Q: What does r²SCAN+rVV10 give for the reaction [C4H9S]* + CCTBA → [C4H9S]Co2(CO)5(C6H10)* + CO (CCTBA = dicobalt hexacarbonyl tert-butylacetylene) at a full inhibitor layer of butanethiol (bound by BuSH → C4H9S* + ½ H2; 5.6 per nm²), less one molecule per cell, on clean (100)-oriented TiN surface (A = 1.78 nm² per cell) (remark: not checked against measurements; a structure isn't fully relaxed; from a constrained structure, not a true saddle; its electronic state is in doubt; the reference layer relaxed to a lower form)?
A: The surface reaction barrier starting from the adsorbed state is 4.59 eV.